We ran BLYP on the (001) surface of LaRh4Sn6 (I-42m) (9.6 Å film) and found that its vacuum work function is 3.90 eV.